DFT (r2SCAN) predicts that NpSn2Ge in P4/mmm has a mean atomic volume of 23.5 Å^3/atom.